First-principles data

Compound, Symmetry, Case, Method, Result
BCu2Rh4Sc2, I4/mmm, -, PBEsol, DOS within ~0.2 eV of E_F 0.288 states/eV per atom; G_VRH 72.39 GPa; aggregate Young's modulus Y (VRH) 192.8 GPa; elastic constant C11 338.4 GPa; elastic constant C12 100.6 GPa; elastic constant C13 145.6 GPa
Al5Cu2Ir2Ni, Cm, +3% (010) biaxial strain, HSE06, DOS within ~0.2 eV of E_F 0.285 states/eV per atom